Fm-3m K2O(110) on Pnma CaSnO3(100) | r²SCAN+rVV10 | work of separation W$_{sep}$: 1.24 J m⁻² | closest atomic contact across the interface: 2.03 Å | interface dipole: -1.80 eV
Fm-3m Ag(100) on Fm-3m SrS(100), fit 2 | r²SCAN+rVV10 (remark: this method failed a lab check: work of separation) | work of separation W$_{sep}$: 0.759 J m⁻²
tetragonal SrS$_{2}$ (001) with a defect chalcopyrite ZnIn$_{2}$Te$_{4}$ (100) overlayer | r²SCAN+rVV10 | work of separation W$_{sep}$: 1.01 J m⁻² | closest atomic contact across the interface: 2.30 Å | interface dipole: -0.194 eV
P63/mcm Zr5Ge3(10-10) on I-42d CaGeN2(001) | r²SCAN+rVV10 (remark: this method failed a lab check: work of separation) | work of separation W$_{sep}$: 3.30 J m⁻²
Pm-3m NiAl(110) on Pm-3n Nb3Te(110) | r²SCAN+rVV10 | work of separation W$_{sep}$: 3.68 J m⁻² | closest atomic contact across the interface: 2.42 Å | contact potential across the interface: 1.17 eV
TiN (001) coating on Ta-ended TaN (0001) (tungsten carbide structure) | r²SCAN+rVV10 | work of separation W$_{sep}$: 3.16 J m⁻² | W$_{adh}$ (upper limit 2 × metal surface energy): 3.16 J m⁻² | Young's contact angle: 39.2 ° | equilibrium interface separation d$_{eq}$: 2.15 Å
tetragonal BaTiO$_{3}$ (100) with a tetragonal BaHfN$_{2}$ (001) overlayer | r²SCAN+rVV10 | work of separation W$_{sep}$: 3.07 J m⁻² | closest atomic contact across the interface: 2.07 Å | interface dipole: -4.39 eV
tetragonal CuGaSe$_{2}$ (101) with a cubic Li$_{2}$S (110) overlayer, fit 2 | r²SCAN+rVV10 | work of separation W$_{sep}$: 0.492 J m⁻² | closest atomic contact across the interface: 2.20 Å | interface dipole: -0.921 eV